wurtzite AlN, point defect As$_{N}$ by DD-RSH-CAM -> nearest-neighbour As–Al distance, charge state 0 2.23 angstrom, displacement of As from the lattice site in charge state 0 0.05 angstrom, nearest-neighbour As–Al distance, charge state -1 2.24 angstrom, displacement of As from the lattice site in charge state -1 0.13 angstrom
4H-SiC (P63mc), F on C's site next to a vacancy of C, 4H polytype, charge +1, on the C site with 4 Si at 1.89 Å and the C site with 4 Si at 1.88 to 1.90 Å, atom: F with 1 Si at 1.64 Å, part of the defect by HSE06 ΔSCF on r2SCAN geometries (remark: such values missed their lab check, which had only other elements) -> F 1s BE shift referenced to the fluorine-on-carbon defect with charge +1 -0.82 eV
hexafluoroacetylacetone (enol) adsorbed on bare NiAl(110), adsorbed without dissociation, 1.08/nm² by vdW-DF2 -> minimum O-Al distance between adsorbate O and surface Al 1.86 angstrom
splitting of a free IrO$_4$ molecule into neutral IrO$_3$ and O fragments by ωB97M-V//ωB97X-D3(BJ) (remark: not checked against measurements; unsure, as CCSD(T) disagrees; the double hybrid and the other functionals disagree) -> bond dissociation energy D_0 1.97 eV
clean Si(100)-p(2×2) with buckled dimers, surface Si atom (bonded to 3 Si, and to Ga of the adsorbate; 0.1 Å below the adsorbate-free surface's top heavy atom) beside reacted GaCl3 (split into Ga (on Si) and 3 × Cl (on Si)), adsorbed at an areal density of 0.85/nm² by r2SCAN ΔSCF on r2SCAN+rVV10 geometries (remark: its lab check passed, but had no case like this; other products may be lower) -> Si 2p3/2 XPS peak position on a binding-energy scale zeroed at the adsorbate-free surface's vacuum level and calibrated with one measured line 103.81 eV, Si 2p3/2 binding energy shift relative to the substrate peak -0.44 eV, Si 2p3/2 BE shift from the substrate line (initial-state part only) -0.41 eV, Si 2p3/2 core-level shift from the substrate line (final-state part only) -0.03 eV
ClF3 adsorbed on a free monolayer of MoS2, coverage 0.72 per nm², intact by rev-vdW-DF2//r2SCAN+rVV10 (remark: not checked against measurements) -> energy of adsorption, negative when adsorption is favorable -0.39 eV
cubic Y2O3 (Ia-3), interstitial Al, in the lowest form on its migration path by DFT-r2SCAN (remark: not checked against measurements) -> relaxation volume (charge state +3, electron reservoir at the VBM) 16.5 Å³, ΔV$_{rel}$ (q = +3, E$_F$ = E$_C$) 29.6 Å³
α-cristobalite SiO$_2$ (101) with silanol number α$_{OH}$ = 4.9 nm⁻² (single silanols), C atom (in a molecule with no bond to the surface; bonded to 2 H and 2 C; C-C 1.53 Å) of intact adsorbed BuPO3H2, adsorbed at an areal density of 0.61/nm² by HSE06 ΔSCF on r2SCAN+rVV10 geometries (remark: its lab check passed, but had no case like this) -> C 1s XPS peak position on a binding-energy scale zeroed at the adsorbate-free surface's vacuum level and calibrated with one measured line 290.72 eV
the gas-phase dissociation W(SiMe3)F5⁺ (rearranged) → WF5 + SiMe3⁺ by ωB97M-V//ωB97X-D3(BJ) (remark: not checked against measurements) -> dissociation energy at 0 K 1.33 eV
CoSi$_2$ (Fm-3m), hydrogen atoms inserted at random interstitial positions, defect-to-lattice-site ratio 2.9:100 by DFT-PBEsol -> ρ 5.07 g/cc, relative volume difference from the pristine crystal with the same number of sites (uncertain by 0.5 percentage points or more) 0.4 %
the gas-phase protolysis BBr3 + HCl → BBr2Cl + HBr by transition-state theory with Eckart tunneling on PW6B95-D3(BJ)//ωB97X-D3(BJ) (remark: the same calculation in ωB97M-V missed its lab check on rates) -> base-10 logarithm of the limiting high-pressure rate constant k$_∞$ in cm³ molecule⁻¹ s⁻¹ at 100 °C -24.4, base-10 logarithm of the limiting high-pressure rate constant k$_∞$ in cm³ molecule⁻¹ s⁻¹ at 200 °C -22.0, base-10 logarithm of the limiting high-pressure rate constant k$_∞$ in cm³ molecule⁻¹ s⁻¹ at 300 °C -20.3, base-10 logarithm of the limiting high-pressure rate constant k$_∞$ in cm³ molecule⁻¹ s⁻¹ at 400 °C -19.2
Ca$_3$Tl$_5$ (Cmcm), r2SCAN cell and atomic positions, with c > a > b by r2SCAN with spin–orbit coupling -> ballistic conductance per unit area across the (001) plane 0.186 ×10¹⁵ S/m², ballistic conductance per unit area across the (100) plane 0.216 ×10¹⁵ S/m², ballistic conductance per unit area across the (010) plane 0.238 ×10¹⁵ S/m², ballistic conductance per unit area across the (110) plane 0.239 ×10¹⁵ S/m², ballistic conductance per unit area across the (101) plane 0.202 ×10¹⁵ S/m², ballistic conductance per unit area across the (011) plane 0.228 ×10¹⁵ S/m²
Pca2_1 Hf$_{0.5}$Zr$_{0.5}$O$_2$ (001) slab in vacuum (6 cation layers), polar axis c, Hf and Zr in alternate planes, with 1 × (O replaced by N on the positive face and O replaced by F on the negative face) per 26 Å² cell by r2SCAN+rVV10 (remark: not checked against measurements) -> mean bond length of N bound to 4 cations (inside the film) 2.12 Å, mean Bader charge of N bound to 4 cations (inside the film) -1.66 e
polar orthorhombic (Pca21) HfO$_2$ with Sc on 6.25% of the cation sites and compensating vacancies on 1.56% of the O sites, film orientation (001), -2% biaxial strain, Hf$_{30}$Sc$_2$O$_{63}$ simulation cell, one quasi-random structure by DFT-PBEsol (remark: not checked against measurements) -> cell length a 5.117 angstrom, cell length b 4.917 angstrom, cell parameter c 5.122 angstrom
CH$_2$CHCCH* on the Si-terminated hexagonal MoSi$_2$(10-11) surface by rev-vdW-DF2 (remark: this method missed its lab check on binding energies) -> ΔG of adsorption at 200 °C and a pressure of 10 Pa, harmonic adsorbate model -2.01 eV, ΔG of adsorption at 300 °C and a pressure of 10 Pa, harmonic adsorbate model -1.69 eV, ΔG of adsorption at 400 °C and a pressure of 10 Pa, harmonic adsorbate model -1.37 eV
3C-SiC (F-43m) with Sn on 1.56% of the C sites (7.6×10²⁰ cm⁻³), periodic array of neutral dopants, at the undoped r2SCAN lattice, no spin-orbit coupling by TASK on r2SCAN geometries (remark: not checked against measurements; other states lie between the host-like edges) -> calculated gap between occupied and unoccupied bands of the doped supercell at the sampled k-points 0.679 eV
polar orthorhombic (Pca21) Hf$_{0.25}$Zr$_{0.75}$O$_2$ with Sc on 6.25% of the cation sites and compensating vacancies on 1.56% of the O sites, stress-free, one Zr$_{23}$Hf$_7$Sc$_2$O$_{63}$ SQS, monodomain, 1 = long axis, 3 = polarization direction with fluorite as the nonpolar reference by DFT (LDA) (remark: not checked against measurements) -> d33 piezoelectric coefficient -2.9 pm/V, d31 piezoelectric coefficient -0.3 pm/V, d32 piezoelectric coefficient -2.7 pm/V, d15 piezoelectric coefficient -1.5 pm/V, d24 piezoelectric coefficient 9.1 pm/V, clamped-film piezoelectric coefficient d33,f along c -3.91 pm/V
gaseous AuMe3, name: trimethylgold by ωB97M-V without VV10//ωB97X-D3(BJ) -> dipole moment μ 0.68 D
1,2,4-triazole adsorbed on TiN(111), with a full layer of O in the places of the next N, adsorbed without dissociation, 1.08/nm² by rev-vdW-DF2 (remark: not checked against measurements; an idealized termination; a bond of the surface opens) -> energy of adsorption, negative when adsorption is favorable -0.71 eV
TaAs (I4$_1$md), freestanding 1.76 nm (001) film, non-symmetric slab, 12 layers of atoms with tantalum topmost, at 300 K, current parallel to the less resistive <100> axis in the film plane by RPBE on rescaled r2SCAN geometries (remark: not checked against measurements) -> ballistic Landauer conductance per width 6.74 G₀/nm, area-specific ballistic conductance G$_{bal}$/A 0.294 ×10¹⁵ S/m², specific ballistic conductance (G/A) divided by its bulk value 7.27, conductivity ratio σ/σ$_{bulk}$ assuming equal, constant relaxation times 4.97, majority-spin fraction of the ballistic conductance 45 %
amorphous 2:1:2 indium-gallium-zinc oxide, Zn atom (bonded to 5 O; 2.66 Å from the defect) at interstitial H (charge -1; as a hydroxyl; nearest metals Ga at 2.3 Å, In at 2.4 Å, Zn at 2.7 Å, In at 2.7 Å and Zn at 2.8 Å) by LAK on r2SCAN geometries (remark: such values missed their lab check; a learned potential made the glass; it may ionize in a larger cell; metals trap two of the electrons, and in HSE06 such forms are almost never as stable as charge +1) -> ⁶⁷Zn quadrupolar coupling constant C_Q -17.6 MHz
As on In's site near the interface of Al2O3 on In-terminated InAs(001), 6.8 Å into the InAs from interface 1, the upper cation-terminated (001) face of InAs against Al2O3, at a site bonded to 4 As by DFT-HSE06 (remark: one site in one model; this method missed its lab check) -> isotropic HFCC (75As) of the atom with the largest spin population, charge state +1 229.1 MHz
the aqueous conversion of [Ga(C2H3O2)2(H2O)4]⁺ (octahedral, singlet, ligand bound by 2 carboxyl O) to [Ga(C2H3O2)2(H2O)3]⁺ (octahedral, singlet, ligand bound by 3 carboxyl O), balanced by liquid water; ligand, in any protonation state: acetate by PBE0-D3(BJ)/SMD//B3LYP-D4 with no outer waters (remark: not checked against measurements) -> standard Gibbs energy difference (products − reactants) at 25 °C 6.8 kJ/mol
bare β-Si3N4(0001), N atom (bonded to 3 H, and to Si of the surface; donating 2 H bonds to N) of intact adsorbed NH3, coverage 0.67 per nm² by PBEsol ΔSCF on r2SCAN+rVV10 geometries (remark: not checked against measurements; the surface is metastable, as it has a lower form) -> N 1s XPS peak shift in binding energy, referenced to N with 3 bonded H neighbours in NH$_3$ vapour 0.76 eV
clean Si(001)-2×1 with +3.0% in-plane biaxial strain, reaction Al (second layer) + Si (top layer) → Al (top layer) + Si (second layer) (direct exchange between the top two layers; the two bonded atoms swap places directly, with no adatom or vacancy to help), surface supercell of 2.51 nm² by rev-vdW-DF2//r2SCAN+rVV10 (remark: not checked against measurements; a bare dimer is flat rather than buckled in some state; its electronic state is in doubt; on this stretched face a flat dimer may be lower) -> ΔE‡ (from an intermediate) 1.55 eV, reverse barrier 1.86 eV
bare Cu(111), C atom (bonded to N and 2 C; C-N 1.36 Å, C-C 1.39 to 1.41 Å) of intact adsorbed benzotriazole, coverage 1.14 per nm² by RPBE ΔSCF on r2SCAN+rVV10 geometries (remark: its lab check passed, but had no case like this) -> C 1s core-electron binding energy (CEBE) from E$_F$ on a scale anchored to one measured line 286.16 eV
amorphous 3:1:1 indium-gallium-zinc oxide, O atom (bonded to 1 In and 2 Ga; 3.20 Å from the defect) at an O vacancy holding two H (charge +2; as one H on metal and a hydroxyl; the missing O was bonded to 3 In and 1 Ga; nearest metals Ga at 1.7 Å, In at 2.3 Å, In at 2.6 Å, In at 2.9 Å and In at 3.3 Å) by HSE06 on r2SCAN geometries (remark: such values missed their lab check; a learned potential made the glass) -> ¹⁷O quadrupole coupling constant (C_Q) 5.17 MHz
tetragonal (P42/nmc) ZrO2 with La on 6.25% of the cation sites, Gd on 6.25% of the cation sites and compensating vacancies on 3.12% of the O sites, stress-free, one quasi-random Zr28La2Gd2O62 cell by r2SCAN+rVV10 -> average QTAIM atomic charge of La 2.15 e, average QTAIM atomic charge of Zr 2.69 e, average QTAIM atomic charge of Gd 2.22 e, average QTAIM atomic charge of O -1.36 e
the gas-phase reaction Mo(CO)5(PF3) → Mo(CO)5 + PF3 by a collision-limit estimate on r2SCAN-D4//PBE0-D3(BJ) (remark: not checked against measurements) -> upper-bound log10 k(p→∞) at 200 °C, with k in s⁻¹ 0.9, upper-bound log10 k(p→∞) at 300 °C, with k in s⁻¹ 3.9, upper-bound log10 k(p→∞) at 400 °C, with k in s⁻¹ 5.9
amorphous SiOCN with 11 at.% H (Si$_{40}$O$_{40}$N$_{18}$C$_{10}$H$_{14}$ model), one CO molecule, static, min.-energy site, 1 cell, d(center–nearest atom) = 3.09 Å in pristine glass, min. contact d(C···H) = 2.60 Å by r2SCAN+rVV10 (remark: the glass is a bond-switching model; for the intact gas, which may also react with the glass) -> atoms-in-molecules (AIM) net molecular charge -0.01 e, intramolecular bond length 1.134 angstrom, displacement of the most displaced atom of the amorphous host 0.16 angstrom, glass strain energy 0.01 eV
Mo adatom on a free-standing 1T-SnS$_2$ monolayer containing a single top-layer S vacancy, as adsorbed, bottom-side approach by r2SCAN+rVV10 (remark: this method missed its lab check) -> z coordinate relative to the sheet's mid-plane -2.14 angstrom
zinc-blende GaAs (F-43m), Si on Ga's site next to interstitial H, charge 0, C3v symmetry, local vibrational mode: the 3rd highest of 3, 2-fold degenerate by DFT-r2SCAN -> ²⁸Si→³⁰Si isotope shift of the harmonic frequency for the defect's Si atom -10.9 cm-1